Relaxed structures from a DFT study of the ligand transfer F* + Sn(acac)2 → acac* + SnF(acac), which hands acac to a top Hf atom (originally bonded to 6 F) on HfF4(100)

They can include metastable forms and reference structures, such as a clean host or a free molecule. Learned potentials proposed many of the starting structures, and made any amorphous part.

A slab (C10F128H14Hf32O4Sn), relaxed in r2SCAN+rVV10 with the first 54 atoms held:
189
Lattice="12.5099 0 0 -3.1301 12.1119 0 0 0 32.5" pbc="T T F"
F 6.862 3.337 6
F -0.847 4.198 6.009
F -0.958 9.393 6
F 3.844 10.254 6.009
F 12.185 1.041 6.611
F 3.534 3.062 6.595
F 4.365 7.097 6.611
F 8.224 9.118 6.595
F 9.27 5.714 6.898
F 1.45 11.769 6.898
F 7.005 0.626 7.086
F -0.815 6.682 7.086
F 9.272 3.13 7.294
F 1.452 9.186 7.294
Hf 7.364 2.529 7.61
Hf 10.753 4.718 7.566
Hf -0.456 8.585 7.61
Hf 2.933 10.774 7.566
F 1.586 2.205 8.095
F 6.276 8.261 8.095
F 4.196 5.037 8.199
F 8.885 11.093 8.199
F 5.468 2.561 8.308
F 10.158 8.617 8.308
F 11.482 2.902 8.389
F 3.661 8.958 8.389
Hf -0.117 1.059 8.47
Hf 3.429 3.119 8.461
Hf 4.573 7.115 8.47
Hf 8.118 9.175 8.461
F 7.421 4.031 8.985
F -0.319 5.206 9.028
F -0.399 10.087 8.985
F 4.371 11.262 9.028
F 1.973 4.347 9.243
F 6.662 10.404 9.243
F 10.512 0.708 9.254
F 3.602 1.217 9.28
F 8.157 1.512 9.276
F 6.129 6.044 9.302
F 2.691 6.764 9.254
F 8.292 7.274 9.28
F 0.337 7.568 9.277
F -1.691 12.1 9.302
F 9.638 5.04 9.384
F 1.818 11.096 9.384
F 0.243 1.979 10.409
F 4.248 3.604 10.396
Hf 7.881 5.522 10.368
Hf 1.084 5.927 10.354
F 4.932 8.034 10.41
F 8.938 9.661 10.396
Hf 0.06 11.578 10.368
Hf 5.774 11.983 10.354
F 7.158 0.313 11.42
F 0.608 4.202 11.448
F 6.29 4.603 11.42
F 2.78 5.403 11.411
F -0.664 6.35 11.414
F -1.536 10.648 11.411
F 7.469 11.458 11.414
F 4.671 0.403 11.494
F 2.286 0.909 11.523
F 9.427 1.51 11.527
F 8.658 3.906 11.458
F 9.35 6.439 11.512
F 6.979 6.983 11.52
F 1.628 7.579 11.498
F 0.84 9.981 11.468
F 5.303 10.26 11.459
F 0.006 0.386 12.348
Hf 0.914 2.276 12.335
F 2.785 3.073 12.334
Hf 4.385 4.428 12.309
F 4.689 6.45 12.346
Hf 5.605 8.324 12.337
Hf 9.077 10.482 12.308
F 7.471 9.144 12.374
F 11.418 2.561 12.718
F 3.609 8.64 12.71
F 9.85 8.623 12.735
F 5.168 2.577 12.752
F -0.268 8.123 13.049
Hf 5.951 0.711 13.113
F 7.548 2.064 13.137
Hf 9.423 2.879 13.124
F 10.352 4.744 13.061
Hf 10.658 6.765 13.118
Hf 1.611 8.916 13.12
F 2.497 10.813 13.079
F 0.9 3.626 13.922
F 5.68 4.784 13.943
F 3.171 4.872 13.943
F -2.12 10.808 13.924
F 4.464 11.817 13.928
F 3.995 0.508 13.959
F 9.733 0.987 14.029
F 1.614 1.225 14.029
F 8.09 4.211 14.006
F -0.23 5.799 13.984
F 8.754 6.57 14.029
F 1.908 7.033 13.988
F 6.295 7.266 14.044
F 5.594 9.663 13.951
F 0.254 10.204 14.043
F 7.866 10.982 13.973
F -1.683 7.575 15.032
F 2.366 9.255 15.04
F 6.034 1.398 15.06
F 10.187 3.2 15.05
Hf 1.472 5.269 15.095
Hf 7.138 5.692 15.125
Hf 6.111 11.336 15.056
Hf -0.663 11.738 15.076
F 0.659 0.018 16.098
F 8.282 0.777 16.119
F 2.283 3.63 16.065
F 6.748 3.852 16.136
F 7.055 9.777 16.05
F -0.161 4.423 16.158
F 8.874 5.173 16.233
F 0.564 6.839 16.184
F -1.085 10.021 16.244
F 4.558 10.461 16.197
F 1.122 11.278 16.161
F 2.935 6.038 16.268
F 5.455 5.96 16.334
F 7.621 7.257 16.34
F 2.835 1.146 16.417
F 10.549 0.036 16.482
Hf 6.864 1.998 16.986
Hf 10.462 4.113 16.957
Hf -0.895 8.058 16.953
Hf 2.652 10.155 16.971
F 9.63 8.468 17.114
F 11.518 2.298 17.206
F 4.865 2.424 17.164
F 3.528 8.309 17.152
F 8.802 2.865 17.259
F 10.89 6.124 17.261
F 0.94 9.011 17.274
F 6.214 0.058 17.368
Hf 12.036 0.434 17.811
Hf 7.659 8.81 17.815
Hf 2.843 2.648 17.877
F 5.851 7.877 17.905
Hf 4.203 6.512 17.981
F 8.984 10.572 18.097
F 3.745 4.472 18.151
F 1.324 1.061 18.391
F 1.293 3.588 18.511
F 2.215 6.456 18.663
F 6.615 10.155 18.727
F 10.443 4.116 18.844
F 6.897 2.16 18.869
F -0.82 8.032 18.857
F 2.669 10.128 18.866
O 5.701 5.6 19.125
F 8.321 7.838 19.312
F 11.21 0.709 19.487
F 3.561 1.998 19.511
O 4.093 7.641 19.74
H 8.341 5.31 19.857
C 6.359 5.949 20.169
H 7.256 4.031 20.379
C 7.511 5.08 20.532
H 11.658 2.799 20.553
Sn 1.564 7.14 20.593
C 4.963 7.902 20.662
O 0.219 5.506 20.817
H 4.899 9.993 20.757
C 6.049 7.086 20.923
H 4.716 3.687 21.034
C 0.42 4.329 21.281
O 2.991 5.757 21.348
C -0.783 3.458 21.421
H 10.823 4.062 21.444
C 4.717 9.15 21.431
C 2.869 4.507 21.637
H 7.85 5.257 21.551
C 1.668 3.812 21.653
H 6.707 7.348 21.738
H 3.668 9.215 21.729
H 1.698 2.775 21.956
C 4.151 3.813 21.962
H -0.708 2.828 22.307
H 5.365 9.235 22.299
H 3.991 2.827 22.391
H 4.747 4.435 22.633

A slab (C10F128H14Hf32O4Sn), relaxed in r2SCAN+rVV10 with the first 54 atoms held:
189
Lattice="12.5099 0 0 -3.1301 12.1119 0 0 0 32.5" pbc="T T F"
F 6.862 3.337 6
F -0.847 4.198 6.009
F -0.958 9.393 6
F 3.844 10.254 6.009
F 12.185 1.041 6.611
F 3.534 3.062 6.595
F 4.365 7.097 6.611
F 8.224 9.118 6.595
F 9.27 5.714 6.898
F 1.45 11.769 6.898
F 7.005 0.626 7.086
F -0.815 6.682 7.086
F 9.272 3.13 7.294
F 1.452 9.186 7.294
Hf 7.364 2.529 7.61
Hf 10.753 4.718 7.566
Hf -0.456 8.585 7.61
Hf 2.933 10.774 7.566
F 1.586 2.205 8.095
F 6.276 8.261 8.095
F 4.196 5.037 8.199
F 8.885 11.093 8.199
F 5.468 2.561 8.308
F 10.158 8.617 8.308
F 11.482 2.902 8.389
F 3.661 8.958 8.389
Hf -0.117 1.059 8.47
Hf 3.429 3.119 8.461
Hf 4.573 7.115 8.47
Hf 8.118 9.175 8.461
F 7.421 4.031 8.985
F -0.319 5.206 9.028
F -0.399 10.087 8.985
F 4.371 11.262 9.028
F 1.973 4.347 9.243
F 6.662 10.404 9.243
F 10.512 0.708 9.254
F 3.602 1.217 9.28
F 8.157 1.512 9.276
F 6.129 6.044 9.302
F 2.691 6.764 9.254
F 8.292 7.274 9.28
F 0.337 7.568 9.277
F -1.691 12.1 9.302
F 9.638 5.04 9.384
F 1.818 11.096 9.384
F 0.243 1.979 10.409
F 4.248 3.604 10.396
Hf 7.881 5.522 10.368
Hf 1.084 5.927 10.354
F 4.932 8.034 10.41
F 8.938 9.661 10.396
Hf 0.06 11.578 10.368
Hf 5.774 11.983 10.354
F 7.157 0.313 11.414
F 6.284 4.603 11.418
F 2.778 5.403 11.423
F -0.667 6.36 11.41
F -1.533 10.65 11.41
F 7.459 11.451 11.418
F 4.671 0.402 11.492
F 2.288 0.918 11.517
F 9.438 1.514 11.519
F 8.66 3.91 11.457
F 0.606 4.207 11.457
F 9.352 6.442 11.509
F 6.976 6.978 11.519
F 1.614 7.573 11.513
F 0.844 9.981 11.477
F 5.294 10.258 11.453
F -0.003 0.385 12.322
Hf 0.913 2.274 12.332
F 2.783 3.08 12.347
Hf 4.384 4.428 12.317
Hf 5.602 8.326 12.33
Hf 9.077 10.482 12.309
F 4.686 6.45 12.36
F 7.468 9.14 12.364
F 11.426 2.568 12.731
F 3.6 8.635 12.707
F 9.854 8.623 12.734
F 5.167 2.579 12.752
Hf 5.953 0.712 13.107
F 7.551 2.068 13.111
Hf 9.427 2.872 13.123
F 10.347 4.748 13.066
Hf 10.664 6.764 13.108
F -0.271 8.128 13.079
Hf 1.61 8.922 13.139
F 2.507 10.813 13.088
F 0.918 3.612 13.947
F 5.694 4.784 13.936
F 5.572 9.66 13.935
F -2.124 10.819 13.92
F 4.474 11.829 13.92
F 4.005 0.524 13.962
F 9.738 0.978 14.019
F 1.583 1.211 14.006
F 8.084 4.21 13.992
F 3.18 4.863 13.992
F -0.218 5.786 13.966
F 8.742 6.586 14.007
F 1.902 7.036 14.008
F 6.315 7.282 14.034
F 7.859 10.963 13.968
F 0.268 10.225 14.052
F 6.087 1.408 15.046
F -1.718 7.534 15.039
F 10.145 3.204 15.052
Hf 1.455 5.257 15.108
Hf 7.169 5.705 15.093
F 2.375 9.262 15.067
Hf 6.104 11.317 15.052
Hf -0.673 11.766 15.089
F 7.014 9.715 16.021
F 8.337 0.797 16.131
F 2.217 3.69 16.214
F 6.762 3.895 16.166
F -0.199 4.434 16.152
F 8.903 5.196 16.203
F 5.45 6.026 16.22
F 0.509 6.813 16.193
F -1.09 10.005 16.205
F 4.522 10.478 16.177
F 1.099 11.323 16.183
F -2.458 12.084 16.157
F 2.777 1.25 16.303
F 2.859 6.166 16.292
F 7.589 7.232 16.404
F 7.452 12.082 16.436
Hf -0.926 8.075 16.941
Hf 6.905 2.009 16.969
Hf 10.463 4.116 16.972
Hf 2.609 10.2 16.993
F 11.457 2.268 17.064
F 4.902 2.352 17.069
F 9.58 8.501 17.102
F 0.933 8.993 17.225
F 8.802 2.913 17.326
F 10.866 6.14 17.336
F 3.561 8.4 17.31
F 6.255 0.074 17.364
Hf 11.984 0.457 17.815
F 3.999 4.506 17.802
Hf 7.631 8.825 17.837
Hf 4.225 6.513 17.854
Hf 3.001 2.607 17.956
F 5.853 7.775 18.082
F 8.95 10.594 18.19
F 1.14 1.388 18.333
F 6.506 10.207 18.56
F 3.445 0.631 18.672
F 1.682 3.756 18.774
F 10.681 4.042 18.85
F -0.931 8.191 18.831
F 6.855 2.175 18.854
F 2.479 10.257 18.888
O 2.57 6.641 19.048
F 10.919 0.794 19.336
F 8.236 7.984 19.429
F 4.072 2.77 19.613
O 5.06 5.963 19.633
H 0.235 5.642 19.848
C 2.265 6.097 20.18
H -2.115 8.994 20.417
H 0.518 7.238 20.517
H 0.216 2.992 20.589
C 0.838 6.195 20.574
Sn 4.139 0.556 20.688
C 4.562 5.403 20.683
O -0.298 10.961 20.933
H 6.021 3.92 20.965
C 3.207 5.469 20.991
O 2.375 1.618 21.249
C -1.556 10.906 21.155
C -2.405 12.021 21.234
C 1.149 1.236 21.3
C -2.13 9.544 21.358
H 9.049 11.834 21.363
C 0.156 2.34 21.465
H 11.647 1.976 21.569
C 5.541 4.705 21.555
H 0.659 5.795 21.569
H 9.358 9.577 21.73
H 2.865 4.997 21.9
H 6.323 5.406 21.855
H -1.493 8.991 22.051
H 0.435 2.943 22.332
H 5.07 4.27 22.433

A slab (C5F127H7Hf32O2), relaxed in r2SCAN+rVV10 with the first 54 atoms held:
173
Lattice="12.5099 0 0 -3.1301 12.1119 0 0 0 32.5" pbc="T T F"
F 6.862 3.337 6
F -0.847 4.198 6.009
F -0.958 9.393 6
F 3.844 10.254 6.009
F 12.185 1.041 6.611
F 3.534 3.062 6.595
F 4.365 7.097 6.611
F 8.224 9.118 6.595
F 9.27 5.714 6.898
F 1.45 11.769 6.898
F 7.005 0.626 7.086
F -0.815 6.682 7.086
F 9.272 3.13 7.294
F 1.452 9.186 7.294
Hf 7.364 2.529 7.61
Hf 10.753 4.718 7.566
Hf -0.456 8.585 7.61
Hf 2.933 10.774 7.566
F 1.586 2.205 8.095
F 6.276 8.261 8.095
F 4.196 5.037 8.199
F 8.885 11.093 8.199
F 5.468 2.561 8.308
F 10.158 8.617 8.308
F 11.482 2.902 8.389
F 3.661 8.958 8.389
Hf -0.117 1.059 8.47
Hf 3.429 3.119 8.461
Hf 4.573 7.115 8.47
Hf 8.118 9.175 8.461
F 7.421 4.031 8.985
F -0.319 5.206 9.028
F -0.399 10.087 8.985
F 4.371 11.262 9.028
F 1.973 4.347 9.243
F 6.662 10.404 9.243
F 10.512 0.708 9.254
F 3.602 1.217 9.28
F 8.157 1.512 9.276
F 6.129 6.044 9.302
F 2.691 6.764 9.254
F 8.292 7.274 9.28
F 0.337 7.568 9.277
F -1.691 12.1 9.302
F 9.638 5.04 9.384
F 1.818 11.096 9.384
F 0.243 1.979 10.409
F 4.248 3.604 10.396
Hf 7.881 5.522 10.368
Hf 1.084 5.927 10.354
F 4.932 8.034 10.41
F 8.938 9.661 10.396
Hf 0.06 11.578 10.368
Hf 5.774 11.983 10.354
F 7.162 0.303 11.43
F 0.608 4.204 11.449
F 6.287 4.601 11.406
F 2.781 5.403 11.415
F -0.668 6.361 11.406
F -1.538 10.659 11.413
F 7.469 11.459 11.411
F 4.667 0.399 11.499
F 2.291 0.924 11.517
F 9.436 1.512 11.522
F 8.664 3.913 11.469
F 9.355 6.441 11.506
F 6.98 6.982 11.518
F 1.617 7.567 11.52
F 0.834 9.971 11.465
F 5.303 10.258 11.453
F 0.005 0.39 12.346
Hf 0.918 2.275 12.333
Hf 4.388 4.432 12.311
Hf 5.603 8.328 12.335
Hf 9.071 10.485 12.312
F 2.786 3.086 12.358
F 4.692 6.452 12.351
F 7.469 9.144 12.373
F 5.166 2.575 12.735
F 11.424 2.562 12.72
F 3.602 8.634 12.707
F 9.855 8.626 12.733
Hf 5.948 0.716 13.117
F 7.552 2.058 13.113
Hf 9.432 2.865 13.13
F 10.347 4.749 13.086
Hf 10.661 6.766 13.107
F -0.268 8.126 13.08
Hf 1.61 8.926 13.13
F 2.499 10.812 13.061
F 0.901 3.622 13.923
F 5.719 4.773 13.908
F -0.203 5.794 13.936
F 5.565 9.677 13.936
F -2.131 10.816 13.923
F 4.014 0.511 13.99
F 9.706 0.968 14.03
F 1.62 1.224 14.023
F 8.102 4.186 14.013
F 3.186 4.906 13.972
F 8.726 6.587 13.989
F 1.923 7.05 14.03
F 6.312 7.286 14.034
F 0.254 10.226 14.034
F 7.85 10.983 13.969
F 4.422 11.822 13.988
F 6.046 1.477 15.045
F -1.722 7.506 15.037
F 10.19 3.172 15.056
Hf 1.445 5.269 15.083
Hf 7.182 5.695 15.087
F 2.366 9.277 15.05
Hf 6.094 11.32 15.081
Hf -0.678 11.742 15.089
F 2.295 3.648 16.044
F 7.041 9.716 15.996
F 0.668 0.017 16.115
F -0.177 4.421 16.137
F 5.388 5.996 16.126
F 8.287 0.767 16.158
F 6.755 3.921 16.171
F 8.943 5.202 16.175
F 0.512 6.835 16.174
F -1.132 9.987 16.2
F 4.54 10.425 16.231
F 1.063 11.262 16.199
F 2.836 1.167 16.416
F 2.805 6.047 16.415
F 7.533 7.188 16.432
F 7.438 12.103 16.474
Hf 6.855 2.022 16.974
Hf 10.468 4.101 16.979
Hf -0.943 8.061 16.969
Hf 2.616 10.164 16.998
F 9.548 8.415 17.076
F 11.505 2.272 17.186
F 4.858 2.487 17.154
F 3.418 8.273 17.242
F 6.169 0.081 17.308
F 8.78 2.897 17.251
F 10.907 6.111 17.347
F 0.904 9.001 17.278
Hf 12.024 0.42 17.84
Hf 4.322 6.491 17.806
Hf 7.635 8.847 17.82
Hf 2.831 2.672 17.88
F 5.742 7.997 17.925
F 9.034 10.546 18.095
F 3.733 4.534 18.158
F 1.303 1.122 18.381
F 1.311 3.672 18.48
F 6.619 10.302 18.564
O 5.938 5.639 18.834
F -1.002 8.216 18.844
F 6.881 2.133 18.855
F 10.474 4.056 18.86
F 2.663 10.173 18.88
F 8.095 7.896 19.396
F 11.198 0.679 19.502
F 3.56 2.061 19.511
O 3.685 6.881 19.654
H 8.335 5.421 19.842
C 6.249 5.639 20.076
H 7.472 3.922 20.16
C 7.53 4.979 20.431
C 4.194 6.774 20.848
C 5.431 6.203 21.075
H 7.764 5.073 21.488
H 3.124 8.362 21.725
H 2.387 6.785 21.934
C 3.344 7.313 21.937
H 5.784 6.154 22.094
H 3.814 7.22 22.912
